{"compound": "monoclinic ZrO2", "system": "N–La defect pair (N_O–La_Zr), charge +3, spin 1/2, on the O site with 3 Zr at a mean 2.09 Å, about C1 symmetry, nucleus: Zr with 7 O at 2.02 to 2.30 Å and 1 N at 2.58 Å, 2.58 Å from the atom with the most spin", "method": "r2SCAN on HSE06 geometries", "remark": "the sign means little, as η is near 1", "quadrupole coupling eQVzz/h of ⁹¹Zr [MHz]": -36.0}